DFT results

At the LDA level, CsCl-type LuPd (space group Pm-3m) shows a formation energy of -0.9 eV per atom.